Calculations on iron replacing sulfur (FeS) in GaS (R-3m, #166) (1 in 26) with LDA (remark: doubtful: the run may have ended in a false, metastable or unconverged electronic or spin state) yield a largest spin moment on one atom of 2.601 μB.
With PBEsol, we obtain for a freestanding sheet of VPt3S3Se5 (Cm, #8) (2 layers) a largest spin moment on one atom of 1.347 μB.
With PBEsol, we obtain for RbGdO2 (R-3m) a largest spin moment on one atom of 6.859 μB.
With r2SCAN, we obtain for CuMnGaSe3 (P1) a largest spin moment on one atom of 4.333 μB.
With PBEsol, we obtain for a neutral Al-on-As antisite (site 4 of 4) in GaAl3As4 (P3m1) (32-atom cell) a largest spin moment on one atom of 0.007 μB.
With HSE12s, we obtain for Mn2CoS6 (C2/m) a largest spin moment on one atom of 3.626 μB.
Calculations on Gd5Se2O10Br3 (C2/m, #12) with TASK yield a largest spin moment on one atom of 6.751 μB.
Calculations on a neutral H interstitial in Ge2OF4 (Cc) (28-atom cell) with r2SCAN (remark: doubtful: the result may have an error that comes from the set-up or the analysis) yield a largest spin moment on one atom of 0.170 μB.
Calculations on CrBr2 (P42/mnm) with PBEsol+U yield a largest spin moment on one atom of 3.596 μB.
With PBEsol, we obtain for molybdenum replacing bismuth (MoBi) (site 2 of 2) in beta-BiTaO4 (1 in 4) (remark: doubtful: differences from other cells or methods may come from unequal k-meshes, smearings or other settings) a largest spin moment on one atom of 1.737 μB.
With HSE06, we obtain for EuH2 (Pnma, #62) a largest spin moment on one atom of 6.686 μB.
Calculations on Mg6MnO8 (Fm-3m) with TM yield a largest spin moment on one atom of 2.752 μB.
With optPBE-vdW, we obtain for the (100) Sr2MnTeO6 surface (I4/m, #87) (11.2 Å film) (remark: not the ground state) a largest spin moment on one atom of 3.531 μB.
Calculations on a freestanding sheet of Mg2MnI6 with r2SCAN yield a largest spin moment on one atom of 4.645 μB.
Calculations on Na2MoF6 (P-31m) with MVS yield a largest spin moment on one atom of 1.747 μB.
Calculations on the (11-20) InMnVF6 surface (P312, #149) (5.5 Å film) with PBEsol+U yield a largest spin moment on one atom of 4.699 μB.